Computed values

B2GP-PLYP-D3(BJ)//ωB97X-D3(BJ) predicts that gaseous WF5 (name: tungsten pentafluoride) (remark: not checked against measurements) has a vertical ionization potential of 9.43 eV, an adiabatic ionisation energy of 8.99 eV, a vertical electron affinity EA_v of 1.57 eV, an adiabatic electron affinity (EA_a) of 2.27 eV and an anion vertical electron detachment energy (VEDE) of 3.11 eV.
PBE0-D3(BJ)//ωB97X-D3(BJ) gives dissociative electron attachment to gas-phase VO2(OH) producing VO2⁻ and OH (remark: not checked against measurements) a thermodynamic energy threshold E_thr at 0 K of 2.46 eV.
rev-vdW-DF2 predicts that the elementary step COOH* + * → CO2* + H* on Cu(111) (remark: this method missed its lab check) has a transition-state energy relative to the adsorbed reactant of 1.23 eV.
r2SCAN gives Si on Ga's site at the threading mixed (a+c) dislocation in GaN [P63mc] (Burgers vector 1/3⟨11-23⟩, line along [0001], glide plane (1-100), lowest core structure found, one defect per 10.4 Å of line) (remark: not checked against measurements) a charge transition level ε(+1/-1) at the dislocation core, relative to the bulk VBM of 1.90 eV.
r2SCAN gives substitutional phosphorus on an tantalum site in a-Ta36Si14N50 (mean over sites) (remark: a learned potential made the glass) a Q_B(P) of 1.61 e, a Bader volume of P of 9.9 Å3, a P magmom of 0.0 μ_B and a nearest-neighbor distance of P of 1.67 Å.
TASK on r²SCAN+rVV10 geometries gives Ta-substituted 2H-WSe2 (P63/mmc, 2% of W replaced, N_Ta = 3.2×10²⁰ cm⁻³) (bulk layered crystal, periodic array of neutral dopants, at the undoped r2SCAN+rVV10 lattice, no spin-orbit coupling) (remark: not checked against measurements; the sampled k-points may miss some valleys) a depth of the Fermi level below the VBM (pristine host, same hole density, compensating jellium) of 0.210 eV.
r2SCAN predicts that an In atom (bonded to 5 O; 3.02 Å from the defect) at an O vacancy holding one H (charge +1; as H on metal; the missing O was bonded to 3 In and 1 Ga; nearest metals Ga at 1.9 Å, In at 2.3 Å, In at 2.4 Å, In at 2.5 Å and In at 3.0 Å) in InGaZnO4 in a low-density amorphous state at 5.53 g/cm³ (remark: such values missed their lab check, which had only other elements; a learned potential made the glass) has a C_Q(¹¹⁵In) of -219 MHz and a quadrupole asymmetry parameter η of 0.38.
r²SCAN+rVV10 predicts that the band of the antisymmetric Si-N stretch of N bonded to two C and Si (one mode per cell) at the reacting site after the step N-H* + SiMe2(NMe2)2 → N-SiMe(NMe2)2* + CH4 on β-Si3N4(0001) with NH2 and NH coverages of 6.0 and 6.0 nm⁻² (1.5 nm² cell) (remark: not checked against measurements; the product may have lower forms) has an absolute IR intensity A per cell (E-field perpendicular to the surface) of 0.4 km/mol.